DFT results

pristine (100) facet of TiN, one impact of a neutral 5 eV F atom, at normal incidence, lateral offsets 1.08 Å from N at the top and 1.12 Å from Ti 0.2 Å down from the top, surface at 0 K, at F_max on the projectile
functional: PBEsol on r²SCAN geometries
remark: not checked against measurements; one trajectory, not a mean
potential energy (relative to the slab at rest and the projectile far away): 1.45 eV

Si, complex of substitutional Bi and substitutional C, M_tot = 1 μ_B at q = 0, M_tot = 0 μ_B at q = -1
functional: HISS
remark: this method missed its lab check
transition level above valence band (0/-1): 1.29 eV
transition level below conduction band (0/-1): 0.13 eV

non-crystalline In–Ga–Zn oxide with [In]:[Ga]:[Zn] = 2:2:1, O atom (neighbours Ga at 1.85 Å (which has 4 O), Ga at 1.96 Å (5 O), In at 2.09 Å (6 O)), defect-free, melt-quenched sample 6, broadened by 1 eV, energy scale aligned to the experimental peak of ZnO
functional: r²SCAN with a full core hole
remark: not checked against measurements; a learned potential made the glass
peak cross-section of the O K-edge absorption (1st of 4 peaks): 1.15 Mb
peak cross-section of the O K-edge absorption (2nd of 4 peaks): 0.86 Mb
peak cross-section of the O K-edge absorption (3rd of 4 peaks): 0.68 Mb
peak cross-section of the O K-edge absorption (4th of 4 peaks): 0.40 Mb

single S atom adsorbed on monolayer WS2
functional: GGA-PBEsol
remark: not checked against measurements
adsorption energy from the free atom (negative if bound): -2.175 eV

Al(CH3CH(CH2)CH3)2Cl* on Al-terminated Ni2Al3(10-11)
functional: detailed balance with unit sticking on rev-vdW-DF2
remark: this method missed its lab check on binding energies
log10 of the desorption rate constant in s⁻¹ (200 °C): -2.5
log10 of the desorption rate constant in s⁻¹ (300 °C): 1.1
log10 of the desorption rate constant in s⁻¹ (400 °C): 3.6

surface reaction (CH3)2NNH2_ads → N(CH3)2_ads + NH2_ads on Ru(0001) with a Cl precoverage of 5.9 × 10¹⁴ atoms/cm², supercell area of 1.02 nm²
functional: RPBE//rev-vdW-DF2
activation barrier from the adsorbed reactant: 1.08 eV
energy of the transition state less that on the clean surface, both relative to the gas: 0.98 eV

bare α-quartz SiO2(0001) surface, dangling bonds closed by siloxane bridges, band of the rock of CH3 bonded to Si (mixed with the antisymmetric Si-C stretch of CH3 bonded to Si; the 3rd highest in wavenumber of 3 such; 2 modes per cell) at the reacting site after the step SiMe3(NMe2) → SiMe3* + NMe2*, 1.4 nm² surface cell
functional: GGA-PBEsol
remark: not checked against measurements; the product may have lower forms; rough, from few k-points
infrared intensity (per cell, summed over both in-plane directions): 0.9 km/mol

InP, complex of a Mg substitutional on In and antisite P on the In sublattice, energetically preferred configuration in each charge state
functional: DD-r²SCAN
transition level above valence band (0/-1): 1.31 eV
pressure coefficient of the transition level's height above the valence band (0/-1): -5 meV/GPa
pressure coefficient of the transition level's depth below the conduction band (0/-1): 93 meV/GPa